Task: estimate the PET-MAD-S 1.6 (machine-learned potential) result for CaAuAl in No. 189.
Answer: Hill-averaged shear modulus G<sub>H</sub> 31.91 GPa, Young's modulus (Voigt–Reuss–Hill average) 82.04 GPa, elastic tensor component C<sub>11</sub> 91.80 GPa, elastic tensor component C<sub>12</sub> 36.86 GPa, elastic tensor component C<sub>13</sub> 53.44 GPa and elastic tensor component C<sub>33</sub> 112.5 GPa